1. InSn3 [I4/mmm, #139]: GGA-PBE density of states within about 0.4 eV of the Fermi level 0.489 states/eV per atom, highest zone-centre vibration of the computed cell 103.4 cm⁻¹, Drude plasma energy (mean over directions) 9.337 eV, Drude plasma energy (in the basal plane) 9.161 eV, Drude plasma energy (along c) 9.681 eV, resistivity times mean free path, ρλ (mean over directions) 7.834 10⁻¹⁶ Ω m²